Relaxed structures from a DFT study of Al at the coincidence interface of Ru(0001) with N-terminated WC-type TaN(0001)

They can include metastable forms and reference structures, such as a clean host or a free molecule. Learned potentials proposed many of the starting structures, and made any amorphous part.

A slab (AlN52Ru96Ta39), relaxed in r2SCAN with the first 42 atoms held:
188
Lattice="10.8172 0 0 -5.4086 9.368 0 0 0 33.39" pbc="T T F"
Ta 4.583 0.255 13.347
Ta -0.413 1.661 13.347
Ta 8.302 3.828 13.335
Ta 3.303 5.285 13.347
Ta 6.23 6.021 13.335
Ta -1.652 6.719 13.335
Ta 7.492 0.954 13.354
Ta 2.491 2.4 13.387
Ta 5.381 3.136 13.359
Ta 0.409 4.535 13.359
Ta 1.243 7.454 13.354
Ta 4.147 8.16 13.354
Ta -3.725 8.898 13.359
N -2.918 5.523 14.436
N 7.064 2.662 14.49
N -0.89 3.343 14.483
N 4.998 4.857 14.483
N -0.022 6.229 14.49
N 5.84 7.677 14.49
N -2.044 8.369 14.483
N 9.161 0.468 14.593
N 1.214 1.15 14.598
N 4.213 1.919 14.598
N 2.047 4.132 14.598
N 2.891 6.958 14.593
N 0.83 9.143 14.593
Ru 2.39 0.808 16.337
Ru 5.179 0.779 16.27
Ru 7.926 0.835 16.33
Ru -0.256 0.883 16.27
Ru 3.921 3.108 16.337
Ru 1.163 3.284 16.337
Ru 2.551 5.538 16.27
Ru 3.827 7.844 16.33
Ru 1.129 7.889 16.33
Ru 6.608 3.131 16.376
Ru -1.511 3.24 16.385
Ru 5.219 5.446 16.385
Ru -2.918 5.523 16.42
Ru -0.2 5.601 16.376
Ru -4.344 7.837 16.376
Ru -1.644 7.882 16.385
Al 10.813 0.004 5.434
N 9.285 0.44 6.378
N 1.139 1.105 6.383
N 5.788 7.828 6.375
N 4.132 1.909 6.508
N 7.091 2.633 6.498
N -0.856 3.358 6.517
N 2.037 4.037 6.492
N 4.991 4.828 6.501
N -2.938 5.585 6.474
N -0.007 6.242 6.502
N 2.919 6.952 6.52
N -2.082 8.426 6.516
N 0.889 9.116 6.487
Ta 4.624 0.245 7.487
Ta 7.526 0.965 7.523
Ta 2.469 2.358 7.535
Ta 5.4 3.117 7.5
Ta 8.28 3.889 7.47
Ta 0.42 4.565 7.513
Ta 3.307 5.232 7.488
Ta 6.207 6.047 7.514
Ta -1.667 6.718 7.503
Ta 1.235 7.444 7.509
Ta -0.446 1.774 7.591
Ta 4.089 8.1 7.588
Ta -3.658 8.865 7.59
N 9.129 0.488 9.059
N 1.263 1.21 9.068
N 4.149 1.934 9.099
N 7.053 2.627 9.088
N -0.823 3.363 9.114
N 2.087 4.079 9.092
N 4.991 4.8 9.089
N -2.924 5.51 9.073
N 0 6.242 9.094
N 2.897 6.969 9.115
N 5.819 7.668 9.056
N -2.082 8.401 9.111
N 0.82 9.138 9.086
Ta 4.571 0.245 10.466
Ta 7.478 0.962 10.463
Ta -0.417 1.676 10.472
Ta 2.496 2.403 10.48
Ta 5.399 3.123 10.466
Ta 8.313 3.836 10.451
Ta 0.414 4.559 10.472
Ta 3.322 5.282 10.466
Ta 6.234 5.999 10.451
Ta -1.667 6.721 10.458
Ta 1.24 7.447 10.47
Ta 4.154 8.166 10.47
Ta -3.747 8.886 10.471
N -2.92 5.521 11.844
N 9.151 0.47 11.89
N 1.253 1.197 11.895
N 4.15 1.93 11.895
N 7.068 2.637 11.868
N -0.836 3.344 11.866
N 2.069 4.073 11.894
N 4.972 4.811 11.865
N -0.003 6.244 11.87
N 2.897 6.965 11.89
N 5.817 7.685 11.868
N -2.072 8.415 11.866
N 0.832 9.136 11.889
Ru 1.137 1.636 18.403
Ru 3.831 1.612 18.403
Ru 6.528 1.605 18.411
Ru 9.248 1.622 18.406
Ru -0.2 3.959 18.439
Ru 2.505 3.957 18.403
Ru 5.186 3.954 18.439
Ru 1.162 6.296 18.411
Ru 3.846 6.307 18.406
Ru -0.212 8.643 18.406
Ru 2.491 8.646 18.39
Ru -2.921 8.66 18.439
Ru 5.191 8.671 18.411
Ru 7.893 3.962 18.452
Ru -1.561 6.299 18.452
Ru 6.55 6.311 18.452
Ru 5.189 0.834 20.542
Ru 7.898 0.842 20.529
Ru -0.214 0.85 20.541
Ru 2.502 5.521 20.542
Ru 1.14 7.863 20.53
Ru 3.847 7.868 20.53
Ru 2.484 0.844 20.565
Ru -1.565 3.188 20.558
Ru 1.147 3.188 20.566
Ru 3.845 3.173 20.566
Ru 6.552 3.177 20.559
Ru -2.916 5.525 20.572
Ru -0.209 5.53 20.559
Ru 5.202 5.522 20.559
Ru -4.275 7.867 20.559
Ru -1.569 7.863 20.558
Ru 1.138 1.622 22.712
Ru 3.845 1.622 22.712
Ru 6.549 1.62 22.706
Ru 9.251 1.619 22.703
Ru -0.211 3.964 22.706
Ru 2.492 3.967 22.712
Ru 5.195 3.964 22.706
Ru 7.9 3.963 22.71
Ru -1.562 6.308 22.711
Ru 1.142 6.31 22.706
Ru 3.841 6.31 22.702
Ru 6.547 6.309 22.71
Ru 2.492 8.649 22.693
Ru 5.193 8.65 22.706
Ru -2.917 8.65 22.706
Ru -0.209 8.65 22.703
Ru -0.214 0.842 24.835
Ru 2.491 0.843 24.841
Ru 5.196 0.842 24.835
Ru 7.9 0.841 24.835
Ru -1.564 3.184 24.838
Ru 1.139 3.185 24.84
Ru 3.843 3.184 24.841
Ru 6.547 3.183 24.839
Ru -2.918 5.527 24.841
Ru -0.211 5.527 24.839
Ru 2.491 5.528 24.835
Ru 5.194 5.526 24.838
Ru -4.271 7.87 24.839
Ru -1.565 7.871 24.838
Ru 1.14 7.87 24.835
Ru 3.842 7.869 24.835
Ru 1.142 1.625 26.887
Ru 3.843 1.625 26.887
Ru 6.551 1.622 26.884
Ru 9.253 1.623 26.884
Ru -0.21 3.967 26.884
Ru 2.492 3.965 26.887
Ru 5.196 3.964 26.883
Ru 7.902 3.964 26.881
Ru -1.562 6.31 26.882
Ru 1.141 6.311 26.884
Ru 3.844 6.309 26.884
Ru 6.547 6.308 26.882
Ru 5.194 8.649 26.884
Ru -2.918 8.652 26.884
Ru -0.211 8.651 26.884
Ru 2.492 8.65 26.882

A slab (AlN52Ru95Ta39), relaxed in r2SCAN with the first 42 atoms held:
187
Lattice="10.8172 0 0 -5.4086 9.368 0 0 0 33.39" pbc="T T F"
Ta 4.583 0.255 13.347
Ta -0.413 1.661 13.347
Ta 8.302 3.828 13.335
Ta 3.303 5.285 13.347
Ta 6.23 6.021 13.335
Ta -1.652 6.719 13.335
Ta 7.492 0.954 13.354
Ta 2.491 2.4 13.387
Ta 5.381 3.136 13.359
Ta 0.409 4.535 13.359
Ta 1.243 7.454 13.354
Ta 4.147 8.16 13.354
Ta -3.725 8.898 13.359
N -2.918 5.523 14.436
N 7.064 2.662 14.49
N -0.89 3.343 14.483
N 4.998 4.857 14.483
N -0.022 6.229 14.49
N 5.84 7.677 14.49
N -2.044 8.369 14.483
N 9.161 0.468 14.593
N 1.214 1.15 14.598
N 4.213 1.919 14.598
N 2.047 4.132 14.598
N 2.891 6.958 14.593
N 0.83 9.143 14.593
Ru 2.39 0.808 16.337
Ru 5.179 0.779 16.27
Ru 7.926 0.835 16.33
Ru -0.256 0.883 16.27
Ru 3.921 3.108 16.337
Ru 1.163 3.284 16.337
Ru 2.551 5.538 16.27
Ru 3.827 7.844 16.33
Ru 1.129 7.889 16.33
Ru 6.608 3.131 16.376
Ru -1.511 3.24 16.385
Ru 5.219 5.446 16.385
Ru -2.918 5.523 16.42
Ru -0.2 5.601 16.376
Ru -4.344 7.837 16.376
Ru -1.644 7.882 16.385
N 9.145 0.488 6.511
N 1.24 1.208 6.515
N 4.154 1.928 6.516
N 7.065 2.648 6.507
N -0.841 3.37 6.507
N 2.074 4.09 6.516
N 4.987 4.811 6.507
N -2.92 5.531 6.499
N -0.006 6.25 6.507
N 2.907 6.973 6.511
N 5.818 7.695 6.507
N -2.087 8.411 6.507
N 0.824 9.133 6.511
Ta 4.567 0.24 7.512
Ta 7.479 0.961 7.509
Ta -0.422 1.685 7.512
Ta 2.489 2.402 7.523
Ta 5.399 3.123 7.512
Ta 8.312 3.844 7.501
Ta 0.411 4.561 7.512
Ta 3.324 5.283 7.512
Ta 6.235 6.007 7.502
Ta -1.67 6.725 7.502
Ta 1.243 7.444 7.509
Ta 4.155 8.17 7.509
Ta -3.749 8.891 7.512
N 9.148 0.476 9.092
N 1.248 1.2 9.1
N 4.151 1.922 9.1
N 7.063 2.636 9.089
N -0.834 3.356 9.09
N 2.074 4.076 9.1
N 4.981 4.8 9.09
N -2.918 5.522 9.081
N 0 6.241 9.089
N 2.905 6.964 9.092
N 5.819 7.689 9.089
N -2.083 8.409 9.09
N 0.828 9.126 9.092
Ta 4.573 0.242 10.469
Ta 7.484 0.958 10.468
Ta -0.419 1.676 10.469
Ta 2.491 2.4 10.486
Ta 5.4 3.122 10.469
Ta 8.315 3.838 10.456
Ta 0.41 4.558 10.469
Ta 3.319 5.282 10.469
Ta 6.233 6.005 10.456
Ta -1.667 6.724 10.456
Ta 1.243 7.445 10.468
Ta 4.155 8.164 10.468
Ta -3.746 8.887 10.469
N -2.918 5.523 11.846
N 9.152 0.469 11.89
N 1.253 1.196 11.896
N 4.152 1.93 11.896
N 7.067 2.637 11.869
N -0.836 3.344 11.866
N 2.067 4.074 11.896
N 4.972 4.809 11.866
N -0.003 6.244 11.869
N 2.897 6.965 11.89
N 5.817 7.686 11.869
N -2.072 8.415 11.866
N 0.832 9.134 11.89
Ru 1.137 1.635 18.413
Ru 3.83 1.615 18.408
Ru 6.527 1.606 18.419
Ru 9.247 1.62 18.407
Ru -0.202 3.958 18.437
Ru 2.508 3.954 18.408
Ru 5.181 3.954 18.444
Ru 7.893 3.961 18.45
Ru 1.161 6.296 18.409
Ru 3.846 6.308 18.413
Ru 6.549 6.311 18.45
Ru -0.212 8.641 18.404
Ru 2.491 8.647 18.391
Ru -2.922 8.659 18.436
Ru 5.19 8.671 18.412
Ru -1.561 6.298 18.453
Ru -0.216 0.849 20.544
Ru 5.189 0.827 20.537
Ru 7.896 0.84 20.533
Ru 2.498 5.523 20.537
Ru 1.138 7.861 20.528
Ru 3.845 7.868 20.533
Ru 2.481 0.838 20.56
Ru -1.566 3.187 20.556
Ru 1.142 3.188 20.561
Ru 3.844 3.171 20.595
Ru 6.554 3.176 20.555
Ru -2.917 5.524 20.57
Ru -0.212 5.528 20.556
Ru 5.202 5.525 20.554
Ru -4.276 7.865 20.558
Ru -1.57 7.861 20.555
Ru 1.139 1.622 22.707
Ru 3.841 1.614 22.688
Ru 6.544 1.62 22.702
Ru 9.249 1.618 22.703
Ru -0.214 3.964 22.706
Ru 2.487 3.966 22.686
Ru 5.196 3.966 22.682
Ru 7.896 3.962 22.71
Ru -1.565 6.305 22.717
Ru 1.138 6.308 22.706
Ru 3.839 6.305 22.698
Ru 6.545 6.306 22.711
Ru -2.918 8.648 22.706
Ru -0.212 8.647 22.703
Ru 2.489 8.646 22.693
Ru 5.191 8.648 22.706
Ru -0.213 0.843 24.832
Ru 2.472 0.832 24.845
Ru 5.209 0.83 24.841
Ru 7.894 0.841 24.832
Ru -1.567 3.185 24.846
Ru 1.121 3.174 24.845
Al 3.841 3.181 24.847
Ru 6.56 3.173 24.844
Ru -0.214 5.525 24.847
Ru 2.488 5.545 24.84
Ru 5.19 5.543 24.844
Ru -4.27 7.867 24.848
Ru -1.568 7.869 24.847
Ru 1.135 7.867 24.842
Ru 3.839 7.863 24.832
Ru -2.921 5.524 24.85
Ru 1.121 1.613 26.878
Ru 3.841 1.607 26.902
Ru 6.563 1.611 26.875
Ru 9.251 1.604 26.887
Ru -0.203 3.963 26.89
Ru 2.476 3.972 26.901
Ru 5.208 3.972 26.901
Ru 7.89 3.96 26.889
Ru -1.566 6.307 26.891
Ru 1.145 6.302 26.89
Ru 3.838 6.326 26.876
Ru 6.539 6.299 26.889
Ru -2.917 8.659 26.892
Ru -0.217 8.657 26.89
Ru 2.502 8.656 26.886
Ru 5.177 8.656 26.888
